| crystal | system | functional | remark | result |
|---|---|---|---|---|
| sapphire (aluminum oxide) | As substituting for O (AsO), charge +5, As relaxed off the site, like an interstitial beside a vacancy, no free-carrier scattering, 1e20 defects/cm³ | r²SCAN + T-matrix and Boltzmann transport | this method missed its lab check on dopants that give free carriers; the defect's scattering is probably a little low | average rate of phonon scattering by defects at 2 THz 120 ns⁻¹; average rate of phonon scattering by defects at 3 THz 200 ns⁻¹; average rate of phonon scattering by defects at 4 THz 190 ns⁻¹; average rate of phonon scattering by defects at 6 THz 340 ns⁻¹; average rate of phonon scattering by defects at 8 THz 350 ns⁻¹; average rate of phonon scattering by defects at 12 THz 310 ns⁻¹ |
| H-terminated Si(111) (one H per surface Si atom) | etch step (*Si)3Si• + PF5(g) → (*Si)3SiF + PF4(g) (the dangling bond taking F from PF5), 1.15 nm² cell | rev-vdW-DF2//r²SCAN+rVV10 | not checked against measurements | reactant adsorption energy (negative if bound) -0.21 eV; ΔE_rxn with reactants and products at infinite separation -0.39 eV; energy of the adsorbed products relative to the separated reactants -0.62 eV; desorption energy of the gas-phase product 0.23 eV |
| bare W(110) | reaction [CH3O3S]* + Mo(CO)6 → [CH3O3S]Mo(CO)5* + CO at a full inhibitor layer of methanesulfonic acid (bound by MeSO3H → CH3SO3* + ½ H2; 6.1 per nm²), 1.48 nm² cell, gas at 10 Pa | transition-state theory on rev-vdW-DF2//r²SCAN+rVV10 | not checked against measurements; with estimated vibrations | log10(net TOF / s⁻¹) at 150 °C, without competing reactions -14.5; log10(net TOF / s⁻¹) at 250 °C, without competing reactions -12.3; log10(net TOF / s⁻¹) at 350 °C, without competing reactions -10.7 |
| Cl⁻ + ReCl₄⁺ ion-pair channel of gas-phase ReCl₅ under electron impact | - | B2GP-PLYP-D3(BJ)//ωB97X-D3(BJ) | not checked against measurements | Eth (thermochemical, 0 K) 7.35 eV |
| amorphous 1:2:1 indium-gallium-zinc oxide | O atom (bonded to 3 Ga; 3.55 Å from the defect) at an O vacancy holding two H (charge 0; as two H on metals; the missing O was bonded to 1 In, 2 Ga and 1 Zn; nearest metals Zn at 1.9 Å, Ga at 2.0 Å, In at 2.2 Å, Ga at 3.0 Å and Ga at 3.2 Å) | HSE06 on r²SCAN geometries | such values missed their lab check; a learned potential made the glass; includes a lasting rearrangement of the glass | ¹⁷O quadrupole coupling constant (C_Q) 4.75 MHz |
| otherwise H-passivated 4H-SiC(0001̄) surface with bilayer-high steps | reaction H2(g) + Cl* → H* + HCl(g) (exchange with a surface group; the two bonds swap partners) at a surface Si atom at a step's edge, a neighbouring Si bears H, 2.62 nm² cell | ωB97M-V//r²SCAN+rVV10 | not checked against measurements | Ea from the adsorbed state 2.68 eV; ETS − E(separated reactants) 2.63 eV; Ea,rev (from adsorbed products) 1.87 eV |
| reaction Rh(cod)* → Rh(cyclo[CH2CH2CHCHCH2CHCHCH])* + H* on Rh(211) | cod: 1,5-cyclooctadiene | harmonic transition-state theory on rev-vdW-DF2 | this method missed its lab check on barriers | log10(k1/s⁻¹), forward step, T = 200 °C 8.2; log10(k1/s⁻¹), forward step, T = 300 °C 8.9; log10(k1/s⁻¹), forward step, T = 400 °C 9.4; log10(k_rev/s⁻¹) at 300 °C, per site at unit coverages 6.1 |
| appearance of Si⁺ from gas-phase SiF under electron impact (co-products: F + 2 e⁻) | - | r²SCAN-D4//ωB97X-D3(BJ) | not checked against measurements | Eth (thermochemical, 0 K) 14.33 eV |
| amorphous HfO₂ with 6.7×10¹⁴ OH/cm² | tetrakis(tert-butoxo)hafnium adsorbed on a full inhibitor layer of aniline (bound by aniline + OH* → C6H6N* + H2O; 4.2 per nm²), less one molecule per cell,, 1.19 nm² cell | rev-vdW-DF2//r²SCAN+rVV10 | not checked against measurements; crowded by its periodic images; one patch of a glass that a learned potential made | molecular adsorption energy, E(surface + molecule) − E(surface) − E(molecule) -0.90 eV |
| an isolated pair of neutral N and P atoms | lowest electronic state found, spin-unrestricted | scalar-relativistic r²SCAN | - | difference between the numbers of majority- and minority-spin electrons at 0.1 Å 4; difference between the numbers of majority- and minority-spin electrons at 0.125 Å 2; difference between the numbers of majority- and minority-spin electrons at 0.15 Å 2; difference between the numbers of majority- and minority-spin electrons at 0.2 Å 2; difference between the numbers of majority- and minority-spin electrons at 0.25 Å 2; difference between the numbers of majority- and minority-spin electrons at 0.3 Å 2 |
| Sb-doped SnO₂ (P42/mnm, 2.08% of Sn sites substituted, 5.7×10²⁰ cm⁻³) | periodic array of neutral dopants, at the undoped r2SCAN lattice, no spin-orbit coupling | r2SCAN meta-GGA | not checked against measurements | εF − εc 0.890 eV |
| Co(0001) (clean surface) | reaction HfCl4 → HfCl3* + Cl*, 0.84 nm² cell, gas at 10 Pa | transition-state theory on r²SCAN+rVV10 | this method missed its lab check on sticking probabilities; the product can fall back, so it assumes a further step that takes 1 s | log10(net TOF / s⁻¹) at 150 °C, without competing reactions 0.8; log10(net TOF / s⁻¹) at 250 °C, without competing reactions 0.7; log10(net TOF / s⁻¹) at 350 °C, without competing reactions 0.7; log10(net TOF / s⁻¹) at 450 °C, without competing reactions 0.6 |